Calculated properties

Ba3PtZrSe4S2 (space group Cc, monoclinic), Na incorporated on the Ba sublattice (Na(Ba)) by r2SCAN, against HSE06's band edges => donor ionisation energy (EC − ED) 1.99 eV, EA − EV 0.37 eV, distance of the deepest charge transition level from the closer band edge 0.37 eV, peak emission energy Eem of the defect 1.45 eV, classical capture barrier 1.21 eV
MgSn2S3 (space group Pnma, orthorhombic), In incorporated on the Sn sublattice (In(Sn)) by r2SCAN+rVV10, against HSE06's band edges => donor ionisation energy (EC − ED) 1.28 eV, EA − EV 0.69 eV, distance of the deepest charge transition level from the closer band edge 0.69 eV